Computed values

CaAl2As2 (R-3m); DFT-LDA; formation enthalpy: -0.70 eV atom⁻¹
ordered In0.5Al0.5Te (I4/mcm); GGA-PBEsol; formation enthalpy: -0.35 eV atom⁻¹
HgHfCl6 (R-3), +1.5% uniaxial strain along [0001]; r2SCAN meta-GGA; softest optical mode frequency at q = 0 (negative if unstable): 43.24 cm⁻¹; average high-frequency dielectric constant: 4.089; static refractive index n(0) averaged over directions: 2.022; birefringence Δn (ne − no): 0.068
LiCaSb (P4/nmm); PET-MAD-S 1.6 (machine-learned potential); second-order elastic constant C44: 29.81 GPa; VRH Poisson's ratio: 0.215; longitudinal wave speed cL in a polycrystal: 4.420 km/s; aggregate shear-wave velocity VS: 2.663 km/s; Debye temperature ΘD from the average sound velocity: 299.6 K